First-principles data

Compound & System & Method & Nearest-neighbor Br-In distance (charge state +2) [Å] & off-center distance of the Br dopant, charge state +2 [Å] \\
\hline
wurtzite InN & bromine-on-nitrogen substitution & HSE06 & 2.63 & 0.13 \\